{"formula": "K2Ti4O9 (potassium tetratitanate)", "sg": "C2/m", "case": "+2.4% strain along the [010] axis, no transverse cell relaxation", "xc": "r2SCAN", "remark": "doubtful", "electron effective mass [electron masses]": 2.85}
{"formula": "O", "sg": "C2/m", "case": "at 4.5 GPa", "xc": "r2SCAN", "remark": "doubtful", "hole mass (harmonic mean over directions) [m_e]": 2.077}
{"formula": "ZnLuAlSe4 (zinc lutetium aluminum selenide)", "sg": "I-4", "case": "P = 1 GPa", "xc": "PBEsol", "calculated smallest direct gap [eV]": 1.945}
{"formula": "CoPtCu6 intermetallic", "sg": "P-6m2", "xc": "EAM (force field)", "remark": "without LO-TO splitting", "highest zone-center phonon [cm⁻¹]": 282}
{"formula": "AlGa2N2P", "sg": "Imm2", "xc": "revPBE0", "calculated smallest direct gap [eV]": 2.000}
{"formula": "GeBi2Se2Te2", "sg": "R-3m", "xc": "PET-OMAD-S (machine-learned potential)", "remark": "doubtful: it relaxed to a cell whose proportions differ from the given one's by over 8%", "volume [Å³ per atom]": 27.4}
{"formula": "Y2N", "sg": "P63mc", "xc": "PET-OMat-S (machine-learned potential)", "formation energy [eV per atom]": -1.13}
{"formula": "Ir4AgCu intermetallic", "sg": "Amm2", "xc": "r2SCAN+SOC", "calculated band gap [eV]": 0.00}